Mo₂Se₃Te (P3m1, no. 156), Sb_Se (site 3 of 3), (0001)-oriented, in-plane biaxial strain of -1.5%, 1 of 12 sites doped by PET-OMat-S+D3(BJ) (machine-learned potential) → energy of substitution 1.53 eV
NiCoHfSi₂ (C2/m, no. 12) by WC (remark: doubtful: it includes the strain energy of another functional's geometry) → E_f -0.79 eV atom⁻¹
TaYSe₆ (Pm, no. 6), 2D sheet, 1 ML by r2SCAN (remark: doubtful) → work function Φ 5.70 eV
MgZnSn2O6 (R3), neutral Sn vacancy (site 1 of 2), 40-atom cell by PBE → total magnetization of the cell 4 Bohr magnetons, maximum spin magnetic moment on a single atom 0.568 Bohr magnetons
Ga₅W₂ (P4/mbm, no. 127), (100) surface, d_slab = 13.6 Å by r2SCAN+rVV10 (remark: doubtful: it includes the strain energy of another functional's geometry) → surface formation energy 1.92 J/m^2
Bi₃SbSe₂Te₄ (Cm, no. 8), (010) surface, d_slab = 8.6 Å by PBEsol → E_vac − E_CBM 4.31 eV
B1 RbCl, neutral Rbᵢ, simulation box of 32 atoms by PBEsol → largest atomic shift in the host crystal 0.540 Å
Ta₃Sb (Pm3̄n, no. 223), neutral Oᵢ, supercell of 32 atoms, under antimony-rich conditions by PBE → energy of formation -1.91 eV
Cu₄Ni (R3̄m, no. 166) by EAM (force field) → single-crystal elastic constant C44 46.08 GPa, Poisson's ratio from the Hill-averaged bulk and shear moduli 0.331, longitudinal sound speed in the polycrystalline material 4.960 km s⁻¹, polycrystalline transverse sound velocity 2.491 km s⁻¹, Debye temperature from elastic wave velocities 366.5 K
gray As, 2D sheet, 2L by r2SCAN+rVV10 → calculated band gap E_g 0.21 eV; vs expt.: bulk As (grey amorphous): band gap = 1.2 eV (300 K)
WTaN₂ (P3m1, no. 156), (112̄0) surface, d_slab = 7.6 Å by PBEsol (remark: doubtful: the reference from which the result counts may be unsound) → surface formation energy 1.49 J/m^2
Sn₂S₃Se (Ima2, no. 46) by PBE+D3(BJ) (remark: doubtful: it includes the strain energy of another functional's geometry) → E_f -0.49 eV atom⁻¹